Simulation summary

HfxZr1−xS3 (x = 0.5) (space group P21/m, monoclinic), random substitutional alloy; HSE06 hybrid DFT; Ec(Γ) − E_VBM 2.00 eV; gap from the valence-band maximum to the conduction-band edge at zone-boundary k = (0.5, 0, 0) 2.35 eV
TixHf1−xO2 (x = 0.75) (space group Pbca, orthorhombic), random substitutional alloy; HSE06 hybrid DFT; band gap from the valence band maximum to the conduction band edge near k = (0.32, 0.04, 0) 4.28 eV
Mg0.5Ca0.5CN2 (space group R-3m), random alloy; HSE06 hybrid DFT; gap from the valence-band maximum to the conduction-band edge at zone-boundary k = (0.5, 0, 0.5) 5.20 eV; band gap from the valence band maximum to the conduction band edge near k = (0.46, 0, 0.84) 5.31 eV
Si1−xGex (x = 0.891) (space group Fd-3m, cubic), random substitutional alloy; HSE06 hybrid DFT; band gap from the valence band maximum to the conduction band edge near k = (0.86, 0, 0) 1.06 eV
MgxZn1−xSiAs2 (x = 0.733) (space group I-42d, tetragonal), random substitutional alloy; HSE06 hybrid DFT; band gap from the valence band maximum to the conduction band edge near k = (0.07, 0, 1) 2.12 eV
GaP1−xAsx (x = 0.625) (space group P63mc, hexagonal), random substitutional alloy; HSE06 hybrid DFT; band gap from the valence band maximum to the conduction band edge near k = (0.45, 0, 0.33) 1.89 eV; band gap from the valence band maximum to the conduction band edge at M 2.01 eV
In0.25Ga0.75Se (space group R3m), random alloy; HSE06 hybrid DFT; gap from the valence-band maximum to the conduction-band edge at zone-boundary k = (0.5, 0, 0.5) 1.89 eV; gap from the valence-band maximum to the conduction-band edge at zone-boundary k = (0, 0.5, 1) 1.93 eV
Hf(S1−xSex)2 (x = 0.111) (space group P-3m1, trigonal), random substitutional alloy; HSE06 hybrid DFT; band gap from the valence band maximum to the conduction band edge at M 1.87 eV; band gap from the valence band maximum to the conduction band edge near k = (0, 0.29, 0.26) 2.11 eV
ZnSn0.625Ge0.375P2 (space group I-42d), random alloy; HSE06 hybrid DFT; gap from the valence-band maximum to the conduction-band edge at zone-boundary k = (0.5, 0.5, 0) 1.87 eV; band gap from the valence band maximum to the conduction band edge near k = (0.14, 0, 1) 1.90 eV; band gap from the valence band maximum to the conduction band edge near k = (0, 0, 0.66) 2.09 eV
BiVxAs1−xO4 (x = 0.75) (space group I41/a, tetragonal), random substitutional alloy; HSE06 hybrid DFT; band gap from the valence band maximum to the conduction band edge near k = (0.5, 0.07, 0.14) 3.52 eV; band gap from the valence band maximum to the conduction band edge near k = (0.58, 0.16, 0) 3.55 eV; band gap from the valence band maximum to the conduction band edge near k = (0.4, 0.02, 0) 3.59 eV; band gap from the valence band maximum to the conduction band edge near k = (0.39, 0.02, 0) 3.61 eV
Cu2ZnSiSe0.417S3.583 (space group Pmn21), random alloy; HSE06 hybrid DFT; band gap from the valence band maximum to the conduction band edge near k = (0, 0, 0.4) 2.84 eV
W(S1−xOx)2 (x = 0.2565) (space group R3m, rhombohedral), random substitutional alloy; HSE06 hybrid DFT; band gap from the valence band maximum to the conduction band edge near k = (0.17, 0.17, 0) 1.81 eV
AlxB1−xP (x = 0.923) (space group F-43m, cubic), random substitutional alloy; HSE06 hybrid DFT; band gap from the valence band maximum to the conduction band edge near k = (0.83, 0, 0) 2.35 eV
WxMo1−xS2 (x = 0.119) (space group P63/mmc, hexagonal), random substitutional alloy; HSE06 hybrid DFT; band gap from the valence band maximum to the conduction band edge near k = (0.17, 0.17, 0) 1.50 eV
Sr2Mg0.5Ca0.5WO6 (space group I4/m), random alloy; HSE06 hybrid DFT (remark: The cell didn't keep the structure that is given, since the atoms of one kind of site moved 0.32 Å together, so its values are those of a distorted form); gap from the valence-band maximum to the conduction-band edge at zone-boundary k = (0, 0, 1) 4.61 eV; band gap from the valence band maximum to the conduction band edge near k = (0.32, 0.34, 0) 4.63 eV; band gap from the valence band maximum to the conduction band edge near k = (0.17, 0.17, 0) 4.74 eV; Ec(Γ) − E_VBM 4.77 eV
HfxZr1−xO2 (x = 0.25) (space group Pbca, orthorhombic), random substitutional alloy; HSE06 hybrid DFT; band gap from the valence band maximum to the conduction band edge near k = (0.37, 0, 0) 5.49 eV